DFT results

Au (Fm-3m), Fe migration by the vacancy mechanism, on Au's site, paired with a vacancy of Au; DFT-r2SCAN; QTAIM charge of Fe in the ground-state configuration 0.91 e; magnetic moment of Fe in the lowest-energy state 3.27 μB; ground-state relaxation volume -10.3 Å³; shortest Fe-Au distance in the lowest-energy state 2.82 angstrom
AlTi2C (P6_3/mmc), iron substitutional on aluminum (Fe_Al); DFT-r2SCAN; net Bader charge of iron -0.92 e; μ(Fe) 3.05 μB; relaxation volume -1.6 Å³; shortest Fe-Ti interatomic distance 2.82 angstrom; shortest Fe-Al interatomic distance 2.85 angstrom